Compound	Symmetry	Method	Remark	Formation energy [eV/atom]
Sc5Te	#123	AM05	doubtful: it includes the strain energy of another functional's geometry	-0.36
Ca2CdO3	#71	HSE06	-	-2.39
BaNbP2O8	C2/m	PBEsol	-	-2.62
SrZnInAl2	#44	rSCAN	-	-0.33
YGaCu2Te4	P2/m	r²SCAN+D3(BJ)-ATM	-	-0.54
HPbSI	#12	rVV10	-	-0.62
PoCl	#12	r²SCAN+rVV10	-	-0.57
Fe6Co3SiGe2	#12	LDA	doubtful: it includes the strain energy of another functional's geometry	-0.13
Zn6SeS5	#157	r²SCAN+D3(BJ)	-	-0.99
Ba2InO3F	#129	r²SCAN+D3(BJ)	-	-2.86
Y2InSe	R-3m	PBEsol	-	-1.17
Ti4ZnInP2	#187	PBEsol	-	-0.69
HfSnS2Te2	P3m1	LDA	-	-0.59
PdNiGe	#129	PBEsol	-	-0.51
Sn4PbGeSi2	#82	LDA	-	0.13
LiAg2Cu2	#63	PET-MAD-S 1.6 (machine-learned potential)	-	-0.03